Y2Pt5P2 (P4/mmm) by DFT (r2SCAN) → heat of formation -1.1 eV per atom
Ag5F4Br (I4/m) by DFT (PBEsol) → heat of formation -0.8 eV per atom
CeVO4 (I41/a) by SOGGA (remark: doubtful: it includes the strain energy of another functional's geometry) → heat of formation -2.9 eV per atom
Ca2ZrPt7P3 (I-4m2) by r2SCAN+SOC → heat of formation -1.1 eV per atom
PbCdSnS3 (Imm2) by DFT (PBEsol) → heat of formation -0.5 eV per atom
Na2MnSnSe4 (I-4) by DFT (r2SCAN) (remark: doubtful: it includes the strain energy of another functional's geometry) → heat of formation -0.9 eV per atom
Pd6CdSb (P4/mmm) by PET-OMAD-S (machine-learned potential) → heat of formation -0.4 eV per atom
MoWO6 (P4mm) by AM05 (remark: doubtful: it includes the strain energy of another functional's geometry) → heat of formation -2.0 eV per atom